{"compound": "low-density amorphous InGaZnO4 (5.24 g/cm³)", "system": "O atom (bonded to 2 In and 1 Ga; 3.21 Å from the defect) at an O vacancy holding one H (charge -1; as H on metal; the missing O was bonded to 2 In and 1 Zn; nearest metals In at 1.6 Å, In at 1.8 Å, Zn at 2.2 Å, Zn at 2.6 Å and In at 3.4 Å)", "method": "HSE06 on r2SCAN geometries", "remark": "such values missed their lab check; a learned potential made the glass; metals trap two of the electrons, and in HSE06 such forms are almost never as stable as charge +1", "quadrupole coupling C_Q of ¹⁷O [MHz]": 4.07}